{"compound": "reaction Mo((CH3)3CN)2(N(CH3)2)2* → Mo((CH3)3CN)(N(CH3)2)2* + (CH3)3CN* on Mo(110) precovered with 3.4 C2H5 per nm²", "system": "surface cell area 1.75 nm²", "method": "harmonic transition-state theory on optB88-vdW//rev-vdW-DF2", "remark": "the same calculation in rev-vdW-DF2 missed its lab check on clean surfaces' barriers; may be too fast, as any rise to the separated fragments isn't counted", "log10 of the reaction probability per collision from the gas (300 °C, if the layer doesn't block it)": 0.0}
{"compound": "reaction Ru(EtCp)(dmpd)* → Ru(CH3C(CH)CHC(CH2)CH3)(EtCp)* + H* on Ru(0001) precovered with 1.3 dmpd per nm²", "system": "1.59 nm² cell, dmpd: 2,4-dimethylpentadienyl", "method": "harmonic transition-state theory on RPBE//rev-vdW-DF2", "remark": "any barrier to entering the layer is left out; may be too fast, as any rise to the separated fragments isn't counted", "log10 of the reaction probability per collision from the gas (300 °C, if the layer doesn't block it)": -27.3}